r²SCAN+U predicts that YBi₂SbO₆ (space group P2/c) (remark: with spin-orbit coupling) has an energy above the convex hull of competing phases of 51 meV per atom.
r²SCAN predicts that Hf₂Re₃Al (space group P6₃/mmc) has an energy above the convex hull of competing phases of -63 meV per atom and a total DOS at the Fermi energy of 0.37 per eV per atom.
r²SCAN gives CsCuZnTe₂ (space group I-4m2) (remark: with spin-orbit coupling) an energy above the convex hull of competing phases of 31 meV per atom.
r²SCAN gives Ca8Au3Si12 (space group Amm2) an energy above the convex hull of competing phases of 26 meV per atom.
r²SCAN+rVV10 gives Sc₂PdSb₂ (space group R3m) an energy above the convex hull of competing phases of 41 meV per atom and a total DOS at the Fermi energy of 0.22 per eV per atom.
r²SCAN+U+rVV10 predicts that LiCuO₂ (space group C2/m) has an energy above the convex hull of competing phases of 36 meV per atom.
r²SCAN predicts that Ni3Rh (space group Pm-3m) has an energy above the convex hull of competing phases of 17 meV per atom and a total DOS at the Fermi energy of 1.12 per eV per atom.
r²SCAN predicts that Na₇Mg₈Au₇HfSn₃Sb₂O₂₈ (space group P1) (remark: with spin-orbit coupling) has an energy above the convex hull of competing phases of 46 meV per atom.
r²SCAN gives Be₃ScN₃ (space group P6₃/mmc) an energy above the convex hull of competing phases of 81 meV per atom.
r²SCAN predicts that ReTc3O (space group P-3m1) has an energy above the convex hull of competing phases of 15 meV per atom, a cohesive energy (E_coh) of 6.32 eV per atom and a total DOS at the Fermi energy of 0.59 per eV per atom.
r²SCAN+U gives CoAl₂O₄ spinel an energy above the convex hull of competing phases of -54 meV per atom.
r²SCAN gives K₃Sr₂Ca₂Bi₃F₂₀ (space group Cmmm) an energy above the convex hull of competing phases of 25 meV per atom.
r²SCAN gives ScInTe₃ (space group Pnma) an energy above the convex hull of competing phases of -1 meV per atom.
r²SCAN gives LiCu₃SiTe₂Se₂ (space group Pnma) (remark: with spin-orbit coupling) an energy above the convex hull of competing phases of 71 meV per atom.
r²SCAN+rVV10 gives CsNbTe₃ (space group C222₁) an energy above the convex hull of competing phases of -4 meV per atom.
r²SCAN predicts that Zr₃Pb₂C₂ (space group R-3m) (remark: with spin-orbit coupling) has an energy above the convex hull of competing phases of 81 meV per atom.
r²SCAN gives NaLi₅Mg₂V₈B₁₈F₂ (space group P3m1) an energy above the convex hull of competing phases of 29 meV per atom and a total DOS at the Fermi energy of 0.31 per eV per atom.
rev-vdW-DF2 predicts that PoS₂ (space group P-3m1) (remark: with spin-orbit coupling) has an energy above the convex hull of competing phases of 57 meV per atom.
r²SCAN gives YPt₆O₈ (space group Pm-3) (remark: with spin-orbit coupling) an energy above the convex hull of competing phases of 52 meV per atom.
r²SCAN gives AuInO2 (space group C2/m) (remark: with spin-orbit coupling) an energy above the convex hull of competing phases of 51 meV per atom.
r²SCAN predicts that VNi₁₂CuZn₂ (space group P4/mmm) has an energy above the convex hull of competing phases of 18 meV per atom, a cohesive energy (E_coh) of 4.33 eV per atom and a total DOS at the Fermi energy of 0.72 per eV per atom.
r²SCAN predicts that Ta₃Au₂C₂ (space group R-3m) has an energy above the convex hull of competing phases of 19 meV per atom and a total DOS at the Fermi energy of 0.52 per eV per atom.
r²SCANh gives Sr₁₆Ca₇AlTaW₇O₄₈ (space group P1) an energy above the convex hull of competing phases of 22 meV per atom.
r²SCAN predicts that Sn₃VMo₃SbO₁₆ (space group P2₁/m) has an energy above the convex hull of competing phases of 88 meV per atom.
r²SCAN predicts that epsilon-Cu₃Sb has an energy above the convex hull of competing phases of 101 meV per atom and a total DOS at the Fermi energy of 0.26 per eV per atom.
r²SCAN gives Co2Pd2Pt (space group I4/mmm) an energy above the convex hull of competing phases of 14 meV per atom and a total DOS at the Fermi energy of 0.68 per eV per atom.
r²SCAN predicts that LiAgAu2Ti2O6 (space group C2/m) has an energy above the convex hull of competing phases of 18 meV per atom and a cohesive energy (E_coh) of 5.16 eV per atom.
r²SCAN gives Zn2Hf5N4 (space group P63/mmc) an energy above the convex hull of competing phases of 63 meV per atom.
r²SCAN gives TaNb₃₈O₄₀ (space group P1) an energy above the convex hull of competing phases of 23 meV per atom and a total DOS at the Fermi energy of 0.34 per eV per atom.
r²SCAN gives Mg2GeO4 (space group P4122) an energy above the convex hull of competing phases of 27 meV per atom.
r²SCAN gives Ni₂B (space group Fm-3m) an energy above the convex hull of competing phases of 38 meV per atom and a total DOS at the Fermi energy of 0.40 per eV per atom.
r²SCAN gives Ir2CuB (space group P63/mmc) an energy above the convex hull of competing phases of 24 meV per atom and a total DOS at the Fermi energy of 0.38 per eV per atom.